| formula | space group | case | method | remark | formation energy [eV] |
|---|---|---|---|---|---|
| ordered Hf₀.₅Ti₀.₅N | #187 | neutral point defect Bᵢ, 36-atom supercell, elemental reference states | PBE | - | 4.19 |
| Ga₅InN₆ | #156 | neutral point defect V_N (site 5 of 6), 48-atom supercell, elemental reference states | PBE+D3 | doubtful: it includes the strain energy of another functional's geometry | 3.30 |
| ScGa3Al2N6 | P3m1 | neutral Sc-on-Al antisite (site 2 of 2), 36-atom cell, from the pure elements | LDA | - | -0.39 |
| ordered In₀.₅Ga₁.₅S₃ | #146 | neutral point defect In_Ga (site 3 of 3), 30-atom supercell, elemental reference states | PBEsol | doubtful: it includes the strain energy of another functional's geometry | -0.02 |